Simulation summary

Task: estimate the SevenNet-l3i5 (machine-learned potential) result for hexagonal TiMoN2 (P63/mmc) (12 GPa).
Answer: lowest ω_opt(Γ) (< 0 if imaginary) 54.84 cm⁻¹

Q: What does PBE+D3(BJ) give for rhombohedral InGaO3 (R32) ((0001)-plane biaxial strain: -1.5%) (remark: doubtful)?
A: The m_h* (harmonic average over directions) is 2.341 m_0.

Q: What does PET-MAD-S 1.6 (machine-learned potential) give for orthorhombic In3AlN2Sb2 (Pmm2) (uniaxial [010] strain of -2.4%)?
A: The energy relative to the unstrained structure is 2.333 meV atom⁻¹ and the uniaxial stress σ (positive in tension) is -1.380 GPa.

Task: estimate the RPBE result for zincblende gallium antimonide ((111)-plane biaxial strain: -4.5%).
Answer: energy relative to the unstrained structure 44.18 meV atom⁻¹ and mean in-plane stress (negative in compression) -5.370 GPa

Q: What does PBE give for tetragonal V2WCrN2 (P4mm)?
A: The density ρ is 9.627 g/cc, the average nearest-neighbor distance ⟨d_NN⟩ is 2.024 Å, the unit-cell parameter a is 2.907 Å, the c-axis lattice parameter is 7.463 Å and the avg. NN distance at the V site (5 neighbors) is 2.079 Å.

When CoFe (Pm-3m) is measured, the ordered moment is 3.05 μB (ordered CsCl type, for Fe, approximate).
Task: estimate the RPBE result for alpha′-CoFe.
Answer: mean density of states in a window of roughly ±0.2 eV centred on E_F 0.576 states/eV per atom, spin polarization near the Fermi level -47.64 % and largest local spin magnetic moment μ_spin 2.845 Bohr magnetons

Q: What does PET-MAD-S 1.6 (machine-learned potential) give for rhombohedral GeSb2SeTe3 (R3m) (uniaxial [0001] strain of -1.2%)?
A: The volume is 28.4 A^3/atom.

Task: estimate the PBEsol result for tetragonal PZT 50/50 (P4mm) ((110)-plane biaxial strain: +1.2%).
Answer: volume 13.6 A^3/atom

Task: estimate the PBE+D3(BJ) result for trigonal ZrSSe (P3m1).
Answer: electron band mass 0.51 m_0

Task: estimate the PBEsol result for trigonal WMoN2 (P3m1) (under biaxial strain of -4.5% in the (0001) plane, other dimensions fixed).
Answer: average nearest-neighbor distance ⟨d_NN⟩ 1.944 Å, shortest center-to-vertex distance in the N coordination polyhedron 1.943 Å and first-shell N bond distance (max.) 2.021 Å

Q: What does PBE give for a two-dimensional crystal of gold(I) bromide (remark: doubtful)?
A: The lattice parameter b is 6.254 Å.

Task: estimate the r2SCAN result for cubic Pt3Hg (Pm-3m) ((111)-plane biaxial strain: +0.8%) (remark: without LO-TO splitting).
Answer: highest Γ-point phonon frequency 169 cm⁻¹

Task: estimate the PET-OMAD-S (machine-learned potential) result for tetragonal Si3C2Ge (I-4m2) (uniaxial [110] strain of -0.8%).
Answer: volume 13.1 A^3/atom

Q: What does MACE-MPA-0 (machine-learned potential) give for tetragonal Cu4GeSiO8 (I-4) (remark: without LO-TO splitting)?
A: The highest Γ-point phonon frequency is 749 cm⁻¹.

Task: estimate the PET-OMat-S (machine-learned potential) result for hexagonal SiGe (P63/mmc).
Answer: Hill shear modulus 14.36 GPa, Hill-averaged Young's modulus 39.83 GPa, energy difference ΔE with respect to the Pmma phase 371.4 meV atom⁻¹, Hill-averaged Poisson ratio 0.387, isotropic aggregate V_P 4.144 km s⁻¹ and transverse sound velocity v_t of the polycrystalline aggregate 1.778 km s⁻¹

Q: What does PBEsol give for rhombohedral Sr2BN2Cl (R-3m)?
A: The ΔE_f is -1.54 eV/atom.

Task: estimate the PBE result for V3Mn2SbAs3 (P2/m).
Answer: magnetic moment per atom 0.00 μB per atom

Q: What does MACE-MPA-0+D3(BJ) (machine-learned potential) give for In9Al2GaTe3Se9 (P31m) (-1% biaxial strain in the (0001) plane)?
A: The volume is 29.9 A^3/atom.

Task: estimate the PET-OMAD-S (machine-learned potential) result for MgPb2S3 (Pmn21).
Answer: ΔE_f -0.81 eV/atom

Q: What does PBE give for Sr2OCl2 (Cmmm)?
A: The volume is 24.6 A^3/atom.

Q: What does rev-vdW-DF2 give for trigonal Mo2SSe3 (P3m1) ((0001)-plane biaxial strain: +2%)?
A: The computed E_gap is 0.49 eV.

Q: What does PBE give for rhombohedral ZrHfCN (R3m) (using the ZrTaCN cell parameters)?
A: The average nearest-neighbor distance ⟨d_NN⟩ is 2.262 Å and the avg. NN distance at the Hf site (6 neighbors) is 2.259 Å.

Task: estimate the PBEsol result for tetragonal Hf2Ru3N5 (I4/mmm).
Answer: mean density of states in a window of roughly ±0.2 eV centred on E_F 0.612 states/eV per atom, spin polarization near the Fermi level -19.39 % and largest local spin magnetic moment μ_spin 0.482 Bohr magnetons

Task: estimate the PBEsol result for a sheet of PbSe (-1% uniaxial strain in its plane, at right angles to a shortest lattice vector).
Answer: ionization potential (IP) 4.35 eV

Q: What does PBE give for CsCl-type MnRh ((001)-plane biaxial strain: -1%)?
A: The magnetic moment per atom is 2.02 μB per atom.

Task: estimate the PET-OMAD-S (machine-learned potential) result for LaAl2B (P6222) (-1% uniaxial strain along [11-20]).
Answer: energy relative to the unstrained structure 0.683 meV atom⁻¹ and uniaxial stress σ (positive in tension) -1.254 GPa

Task: estimate the rev-vdW-DF2 result for NbMoS3Se (P3m1) (-2.4% biaxial strain in the (10-10) plane).
Answer: computed E_gap 0.00 eV

Q: What does MACE-MPA-0 (machine-learned potential) give for tetragonal Al5PAs4 (I-4m2)?
A: The stiffness matrix element C44 is 50.59 GPa, the Hill-averaged Poisson ratio is 0.314, the estimated Vickers hardness (empirical correlation) is 5.575 GPa, the isotropic aggregate V_P is 6.341 km s⁻¹, the transverse sound velocity v_t of the polycrystalline aggregate is 3.301 km s⁻¹ and the Debye temperature from elastic constants is 387.7 K.

Q: What does PBE give for a two-dimensional crystal of zirconium disulfide (remark: without LO-TO splitting)?
A: The highest Γ-point phonon frequency is 334 cm⁻¹.

Task: estimate the PBEsol result for monoclinic HfWO5 (Pm) ((010)-plane biaxial strain: -2%).
Answer: volume 13.1 A^3/atom

Q: What does CHGNet 0.3.0 (machine-learned potential) give for trigonal CoAgAl (P3m1) ((0001)-plane biaxial strain: +0.8%)?
A: The energy relative to the unstrained structure is 1.185 meV atom⁻¹ and the mean in-plane stress (negative in compression) is 1.718 GPa.

Task: estimate the AM05 result for orthorhombic Sr3LaTaAl3O12 (Amm2) (uniaxial [100] strain of +1.6%).
Answer: computed E_gap 0.00 eV